Simulation summary

formula; space group; system; theory; remark; result
amorphous indium-tin-zinc oxide with a cation ratio of In:Sn:Zn = 3:1:2; -; -; DFT (r2SCAN); "a learned potential made the glass; not checked against measurements"; "mean q_Bader(In) 1.94 e; mean q_Bader(Sn) 2.52 e; mean q_Bader(Zn) 1.31 e; mean q_Bader(O) -1.29 e"
bare C54-TiSi2(001); -; "surface Si atom (bonded to 2 Si and 3 Ti, and to O of the adsorbate; 0.1 Å above the adsorbate-free surface's top heavy atom) beside adsorbed atomic O, coverage 0.64 per nm²"; r²SCAN on r²SCAN+rVV10 geometries; "the thin slab distorts; the surface is metastable, as it has a lower form"; "net Bader charge of the silicon atom in the ground state 0.42 e; q_Bader(Si) with the core hole (hole charge included) -0.05 e"
α-Al₂O₃; -; Cu at an interstitial site, charge 0, spin 1/2, about C1 symmetry, nucleus: O with 3 Al at 1.80 to 1.89 Å and 1 Cu at 2.03 Å, 2.45 Å from the atom with the most spin; r²SCAN on HSE06 geometries; "this charge is never the stable one; the sign means little, as η is near 1"; oxygen-17 quadrupole coupling constant (QCC) -2.09 MHz
pristine W(110); -; O atom (bonded to C, and to 2 W of the surface) of intact adsorbed HCOOH, coverage 0.88 per nm²; RPBE ΔSCF on r²SCAN+rVV10 geometries; its lab check passed, but had no case like this; BE(O 1s) relative to the Fermi edge with single-line experimental calibration 531.65 eV
gas-phase dissociative ionization e⁻ + CoCl2(NCMe) → CoCl(NCMe) + Cl⁺ + 2 e⁻; -; NCMe: acetonitrile; ωB97M-V//ωB97X-D3(BJ); not checked against measurements; minimum energy thermochemically required for the reaction at 0 K 16.46 eV
amorphous InGaZnO4; -; "O atom (bonded to 1 In, 1 Ga and 1 Zn; 3.53 Å from the defect) at an O vacancy (charge 0; the missing O was bonded to 1 Ga and 2 Zn; nearest metals Zn at 1.8 Å, Zn at 2.4 Å, Ga at 3.5 Å, Zn at 3.6 Å and Zn at 3.6 Å)"; DFT (r2SCAN); "not checked against measurements; a learned potential made the glass; it may ionize in a larger cell; includes a lasting rearrangement of the glass; with the core hole its sign may differ"; "ΔEB(O 1s, initial state) with respect to the pristine-film O average 0.12 eV; initial-state chemical shift of the O 1s XPS binding energy from the same atom's defect-free value -0.15 eV"
F-decorated O vacancy near the interface of amorphous HfO₂ on amorphous SiO₂; -; 1.2 Å into the amorphous HfO2 from interface 1; hybrid DFT (HSE06); "one site in one model; a nearby site is lower; a lower state of another sort isn't counted; a lower structure may be missing; includes a wider rearrangement of the stack; not checked against measurements"; "passivation energy with respect to molecular F₂ for EF at midgap of amorphous HfO₂ (exothermic < 0) -4.85 eV; DFT reaction energy of HF passivation with 1/2 H₂ by-product, EF at mid-gap in amorphous HfO₂ (negative values exothermic) -1.94 eV"
wurtzite AlN; P63mc; Ge on Al's site next to interstitial H, charge 0, atom: N with 3 Al at 1.87 to 1.95 Å and 1 Ge at 1.90 Å, 1.9 Å from the defect; HSE06 ΔSCF on r²SCAN geometries; such values missed their lab check; N 1s core-level shift relative to the perfect crystal 0.23 eV
monoclinic HfO₂; P2₁/c; Ta at an interstitial site, net spin 1 μB at charge -2 and 0 μB at charge -3; HISS; "one charge is never the lowest (negative U); this method missed its lab check"; "trap level Et − Ev (2-/3-) 6.30 eV; trap depth Ec − Et (2-/3-) 0.28 eV"
single O vacancy near where noncrystalline Al₂O₃ meets the (112̄0) face of ZnO; -; 3.8 Å into the ZnO from interface 1, total charge +1, reaction: H in the O vacancy → the vacancy + H on a nearby anion; HISS; "one path at one site in one model; the products have a lower arrangement; not checked against measurements"; "reverse reaction barrier 1.34 eV; reaction energy 0.98 eV"
amorphous SiO2 with 4.1 OH per nm²; -; "surface Si atom (bonded to 4 O, and to C of the adsorbate; 1.4 Å below the adsorbate-free surface's top heavy atom) beside intact adsorbed 1,3-dimethylimidazol-2-ylidene, coverage 0.69 per nm²"; PBEsol ΔSCF on r²SCAN+rVV10 geometries; "its lab check passed, but had no case like this; one small patch, and a learned potential made the glass; the surface is metastable, as it has a lower form; at best metastable, as a reacted form is lower"; "Si 2p3/2 core ionization energy (relative to the vacuum level of the surface with no adsorbate, calibrated using one experimental peak) 108.21 eV; ΔBE(Si 2p3/2) vs. the substrate peak -0.38 eV"
two-atom system of uncharged H and Xe in free space; -; lowest electronic state found, relative to the separate atoms; scalar-relativistic LDA; not checked against measurements; "energy relative to the separated atoms at R = 0.25 Å 719.7 eV; energy relative to the separated atoms at R = 0.3 Å 485.7 eV; energy relative to the separated atoms at R = 0.35 Å 338.7 eV; energy relative to the separated atoms at R = 0.4 Å 244.2 eV; energy relative to the separated atoms at R = 0.45 Å 181.6 eV; energy relative to the separated atoms at R = 0.5 Å 138.7 eV"